According to r²SCAN+U, rhombohedral F6 Fe1 V1 (space group R$\bar{3}$) has a Fe-projected mean phonon frequency of 272 1/cm, a V-projected mean phonon frequency of 324 1/cm and a F-projected mean phonon frequency of 297 1/cm. According to r²SCAN, Y6ZrO12 (space group R-3) (remark: without LO-TO splitting) has a highest phonon wavenumber at q = 0 (without LO–TO splitting) of 697 1/cm. At the r²SCAN level, monoclinic Bi1 O5 Y2 (space group P2$_{1}$/c) (remark: has imaginary modes; may be too low, without LO-TO splitting) shows a phonon cutoff frequency of 619 1/cm. At the HSE06 with spin–orbit coupling level, holes in RhTaO4 (space group I41md) shows a Seebeck coefficient at 300 K and a carrier concentration of 1e+18 cm⁻³ of 607 μV/K, a Seebeck coefficient at 300 K and a carrier concentration of 1e+19 cm⁻³ of 409 μV/K, a Seebeck coefficient at 300 K and a carrier concentration of 1e+20 cm⁻³ of 218 μV/K and a Seebeck coefficient at 300 K and a carrier concentration of 1e+21 cm⁻³ of 71 μV/K. According to r²SCAN+U, perovskite LuCrO$_{3}$ (at 600 K) has a 100 × F$_{cubic}$/F$_{harmonic}$ at classical thermal displacements of 19, a percentage contribution of four-phonon processes to the scattering of heat-carrying phonons of 18 and an off-diagonal contribution to lattice thermal conductivity in percent of 14. According to HSE06 with spin–orbit coupling, p-type carriers in tetragonal Mo1 O6 Rh2 (space group P4$_{2}$/mnm) has a Seebeck coefficient at 900 K and a carrier concentration of 1e+18 cm⁻³ of -175 μV/K, a Seebeck coefficient at 900 K and a carrier concentration of 1e+19 cm⁻³ of 39 μV/K, a Seebeck coefficient at 900 K and a carrier concentration of 1e+20 cm⁻³ of 401 μV/K and a Seebeck coefficient at 900 K and a carrier concentration of 1e+21 cm⁻³ of 227 μV/K. According to r²SCAN, Hg3AsS4Cl (space group P63mc) has an elastic constant C$_{11}$ of 75.8 GPa, an elastic constant C$_{12}$ of 32.1 GPa, an elastic constant C$_{13}$ of 16.6 GPa, an elastic constant C$_{33}$ of 22.9 GPa and an elastic constant C$_{44}$ of 10.2 GPa. At the r²SCAN+U level, Li5CrBr8 (space group Cmmm) shows a phonon cutoff frequency of 338 1/cm, a phonon band center of 153 1/cm, a Θ$_{D}$ from the first moment of the phonon DOS of 293 K, a maximum phonon gap of 23 1/cm, an E$_{ZPE}$ of 28.4 meV/atom and a constant-volume specific heat (Cv, 298 K) of 0.455 J/(g K).